Calculated properties

1. GaAlSb2 [P-4m2, #115]: r2SCAN+rVV10 energy of formation -0.22 eV per atom